Calculated properties

(1,3-cyclohexadiene)(p-cymene)ruthenium adsorbed on a full inhibitor layer of (dimethylamino)trimethylsilane (bound by SiMe3(NMe2) + H* → SiC3H9* + C2H7N; 2.8 per nm²), less one molecule per cell, on a-SiO2 with a surface OH coverage of 4.1 per nm² (1.45 nm² supercell, gas pressure 10 Pa) was studied in transition-state theory on ωB97M-V//r2SCAN+rVV10 (remark: not checked against measurements; one patch of a glass that a learned potential made; the slab has a lower form; with estimated vibrations), where its log₁₀ of the equilibrium fractional surface coverage of the undissociated molecule at 250 °C, reactions excluded equals -5.7.